Computed values

Within PBEsol ΔSCF on r²SCAN geometries, the C-Hf pair (C_Si–Hf_Si) in alpha-quartz silica (charge 0, atom: Hf with 4 O at 1.92 to 1.96 Å, part of the defect) (remark: such values missed their lab check, which had only other elements; the frozen core may make Hf's shifts 10 to 20% too large) is found to have a core-level Hf 4f binding-energy shift (relative to Hf on Si's site at charge 0) of 0.20 eV.
The reaction Mo(CO)6 → Mo(CO)5* + CO* at a full inhibitor layer of butyltrihydroxysilane (bound by Si(nBu)(OH)3 → SiC4H11O3* + ½ H2; 5.4 per nm²), less one molecule per cell, on clean W(110) (1.48 nm² surface unit cell, gas-phase pressure of 10 Pa) was studied in transition-state theory on optB88-vdW//r²SCAN+rVV10 (remark: not checked against measurements; from a constrained structure, not a true saddle; the inhibitors move aside, over an unknown barrier; the reference layer relaxed to a lower form; with estimated vibrations), where its Arrhenius activation energy of the reaction from the adsorbed state (250 °C) equals 2.60 eV, its log10 of the rate constant of the reaction from the adsorbed state in s⁻¹ (250 °C) equals -15.0 and its log10 of the forward rate per site in s⁻¹, ignoring the reverse reaction (250 °C) equals -21.0.
An O atom (bonded to 1 In and 2 Ga; to 2 In and 2 Ga without the defect; 2.13 Å from the defect) at an O vacancy (charge +2; the missing O was bonded to 2 In and 1 Ga; nearest metals In at 2.2 Å, Ga at 2.3 Å, In at 2.6 Å, In at 3.0 Å and Ga at 3.4 Å) in amorphous In-Ga-Zn oxide (In:Ga:Zn = 3:2:1) was studied in DFT-r2SCAN (remark: such values missed their lab check; a learned potential made the glass), where its quadrupole coupling C_Q of ¹⁷O equals 4.83 MHz and its field-gradient asymmetry η equals 0.39.
Within r²SCAN+rVV10, polar Pca2₁ ZrO2 containing Ga on 6.25% of cation sites together with compensating O-site vacancies on 1.56% of O sites (Zr30Ga2O63 SQS (one configuration), (001) film, in-plane strain +2% biaxial, single domain, long axis labelled 1, polarization axis labelled 3 with its sense taken from the fluorite parent) (remark: not checked against measurements) is found to have a piezoelectric constant e33 of -1.81 C/m², a piezoelectric constant e31 of -2.31 C/m², a piezoelectric constant e32 of -1.92 C/m², a piezoelectric constant e15 of -0.42 C/m² and a piezoelectric constant e24 of 0.84 C/m².
Within DFT-r2SCAN, H_i defect in amorphous In-Ga-Zn oxide, cation ratio In:Ga:Zn = 5:1:6 (H attached to both In (1.84 Å) and Zn (2.21 Å), 2.63 Å from the closest O, charge state q = -1) (remark: a learned potential made the glass; this method's wavenumbers just missed their lab check) is found to have a highest harmonic wavenumber of H of 1358 cm-1 and a Bader charge of H of -0.41 e.
the reaction Mo((CH3)3CN)2* → Mo((CH3)3CN)* + (CH3)3CN* on Si-terminated tetragonal MoSi2(112) was studied in harmonic transition-state theory on RPBE//rev-vdW-DF2 (remark: the saddle has no imaginary mode on a rigid slab; a much lower path may exist), where its log10 of the forward rate constant in s⁻¹ (200 °C) equals -2.4, its log10 of the forward rate constant in s⁻¹ (300 °C) equals 0.2, its log10 of the forward rate constant in s⁻¹ (400 °C) equals 2.0 and its log10 of the backward rate constant in s⁻¹ (300 °C, per site at unit coverages) equals -3.3.
gamma-phase Ni2Zn11 was studied in rev-vdW-DF2 (remark: not checked against measurements), where its harmonic enthalpy of formation at 298 K equals -0.149 eV/atom.
the dissociation of SFBr into SF and Br in the gas phase was studied in CCSD(T)//ωB97X-D3(BJ) (remark: not checked against measurements), where its bond dissociation energy at 0 K equals 2.23 eV.
Within DFT-PBEsol, the Al adatom on the Al-terminated D0_22 Al3V(001) surface (bulk-terminated, minimum-surface-energy termination) (remark: not checked against measurements; this ideal face wouldn't be stable in equilibrium) is found to have an effective formation energy (against the bulk, stoichiometric crystal at 300 °C) of 0.10 eV.
An O atom (neighbours Zn at 2.00 Å (which has 4 O), Zn at 2.00 Å (3 O), Zn at 2.03 Å (4 O), In at 2.19 Å (6 O); 2.61 Å from the defect) at interstitial H (charge -1; as H on metal; nearest metals Zn at 1.7 Å, Zn at 1.7 Å, In at 2.7 Å, In at 3.0 Å and Zn at 3.0 Å) in indium zinc oxide (amorphous, 1 In per 5 Zn) was studied in HSE06 on r²SCAN geometries (remark: such values missed their lab check; a learned potential made the glass; usually not the lowest form at this charge), where its quadrupole coupling C_Q of ¹⁷O equals 2.00 MHz and its field-gradient asymmetry η equals 0.73.
Within DFT-PBEsol, Si on Hf's site in a stack of monoclinic HfO2(001) between TaN(001) electrodes (2.5 Å from the electrode's outer plane at interface 1, at a site bonded to 1 N + 6 O, 7.5×10¹³ per cm²) (remark: one site in one model) is found to have a number of Bader electrons that the electrode gains from the defect of 0.16 and a Bader charge of the Si atom of 3.10 e.
The Ge-N pair (Ge_La–N_O) in hexagonal lanthanum oxide (space group P-3m1) (charge +2, at a 4-fold site of O, C1 symmetry, local vibrational mode: the 3rd highest of 3 found about its light atoms) was studied in DFT-r2SCAN (remark: its lab check passed, but had no case like this; further local modes may be missing), where its harmonic wavenumber equals 646 cm-1 and its harmonic wavenumber (¹⁵N in place of ¹⁴N at the defect's N) equals 634 cm-1.
the [Cd(C3H4N2)(H2O)5]²⁺ complex in water (octahedral, singlet, ligand bound by 1 ring N, protonated at ring N; ligand, in any protonation state: imidazole) was studied in ωB97M-V/SMD//B3LYP-D4 with no outer waters, where its HOMO energy equals -9.363 eV, its LUMO energy (may be a diffuse state) equals 0.311 eV, its continuum solvation energy equals -816.9 kJ/mol and its dipole moment (about the center of mass) equals 5.15 D.
the reaction ZrCl2* + H* → ZrCl* + HCl* on Si-terminated ZrSi2(021) (axes c < a < b) was studied in rev-vdW-DF2 (remark: this method missed its lab check; the top lies below the separated reactants or products), where its activation barrier from the separately adsorbed reactants equals 2.05 eV.
Within transition-state theory on optB88-vdW//r²SCAN+rVV10, the reaction CoCp2 → C10H9Co* + H* (by C-H scission; CoCp2 = bis(cyclopentadienyl)cobalt) at a full inhibitor layer of butanethiol (bound by BuSH → C4H9S* + ½ H2; 6.1 per nm²), less one molecule per cell, on bare Cu(111) (1.48 nm² cell, gas at 10 Pa) (remark: not checked against measurements; with estimated vibrations) is found to have a Arrhenius activation energy of the reaction from the adsorbed state (250 °C) of 2.23 eV, a log10 of the rate constant of the reaction from the adsorbed state in s⁻¹ (250 °C) of -10.3, a log10 of the reverse rate constant in s⁻¹ (250 °C) of 7.6 and a log10 of the reaction probability per collision (250 °C) of -21.1.
An O atom (bonded to 3 Ga; 3.14 Å from the defect) at an O vacancy holding one H (charge -1; as H on metal; the missing O was bonded to 3 Ga; nearest metals Ga at 1.7 Å, Ga at 1.9 Å, Ga at 2.3 Å, Ga at 3.4 Å and Ga at 3.6 Å) in Ga2O3 in the amorphous state was studied in LAK on r²SCAN geometries (remark: such values missed their lab check; a learned potential made the glass; metals trap two of the electrons, and in HSE06 such forms are almost never as stable as charge +1), where its quadrupole coupling C_Q of ¹⁷O equals 5.38 MHz.